First-principles data

| Formula | Symmetry | Functional | Result |
|---|---|---|---|
| CsCaVO$_{4}$ | P2$_{1}$/m, #11 | r2SCAN meta-GGA | hole mass along the b-axis 12 m0; effective hole mass along a direction 8° from the a axis 16 m0; m$_{h}$* (8° from c*) 25 m0 |
| Na$_{8}$AmSi$_{6}$O$_{18}$ | R$\bar{3}$m, #166 | r2SCAN meta-GGA | hole effective mass m$_{h}$* in the (001) plane 18 m0; hole mass parallel to the c-axis 20 m0 |
| Tl3Sm2HoTe6 | C2/m | r²SCAN+rVV10 | m$_{h}$* (⊥ ab plane) 0.17 m0; hole mass along the b-axis 0.26 m0; m*$_{h}$,a 0.26 m0 |
| HgUO$_{4}$ | Cmmm, #65 | r²SCAN+rVV10 | hole mass along the b-axis 1.6 m0; m*$_{h}$,a 1.9 m0; hole mass parallel to the c-axis 9.5 m0 |
| Fe$_{2}$VS$_{4}$ | Cm, #8 | r2SCAN meta-GGA | valence-band hole effective mass at an angle of 4° to c 1.7 m0; hole effective mass at 4° from the normal to the bc plane 1.9 m0; hole mass along the b-axis 2.7 m0 |
| LiPdPSe$_{4}$ | I4/mcm, #140 | r2SCAN meta-GGA | hole effective mass m$_{h}$* in the (001) plane 0.86 m0; hole mass parallel to the c-axis 1.5 m0 |
| Tb2TeS2 | Immm | r²SCAN+rVV10 | m*$_{h}$,a 0.22 m0; hole mass parallel to the c-axis 0.98 m0; hole mass along the b-axis 1.7 m0 |
| Ba$_{2}$YO$_{3}$F | P4/nmm, #129 | r2SCAN meta-GGA | hole effective mass m$_{h}$* in the (001) plane 1.0 m0 |
| AlS | C2/m | r²SCAN+rVV10 | m*$_{h}$,a 0.58 m0; hole mass along the b-axis 1.6 m0 |
| MgScGaO$_{4}$ | Imma, #74 | r2SCAN meta-GGA | m*$_{h}$,a 1.1 m0; hole mass parallel to the c-axis 2.1 m0; hole mass along the b-axis 7.2 m0 |
| C$_{16}$H$_{12}$CuN$_{4}$O$_{4}$ | C2/c, #15 | r²SCAN+rVV10 | hole mass parallel to the c-axis 1.3 m0 |
| KSr$_{2}$LaTe$_{4}$ | P2/m, #10 | r²SCAN+rVV10 | hole mass along the b-axis 0.69 m0; m$_{h}$* at 8° from [101] 0.74 m0; m$_{h}$* at 7° from [10$\bar{1}$] 1.2 m0 |